{"compound": "Cl1 Cs1 I1 Tl1(110) surface", "space_group": "P4mm, No. 99", "system": "17.1 Å slab", "method": "r2SCAN meta-GGA", "remark": "doubtful: it includes the strain energy of another functional's geometry", "E_surf [J/m2]": 0.1}
{"compound": "N1 W1", "space_group": "P3m1, No. 156", "system": "neutral H interstitial, N-rich case, periodic cell with 36 atoms", "method": "DFT (PBE)", "remark": "doubtful: it includes the strain energy of another functional's geometry", "formation energy [eV]": 0.0}